Computed values

| Formula | Space group | System | Theory | Ground-state q_Bader(Zr) [e] | Zr Bader charge variation ΔQ with respect to the perfect lattice [e] |
|---|---|---|---|---|---|
| monoclinic ZrO2 | P21/c | Si on Zr's site next to interstitial O, charge 0, atom: Zr with 8 O at 2.07 to 2.44 Å, 2.4 Å from the defect | r2SCAN | 2.66 | 0.00 |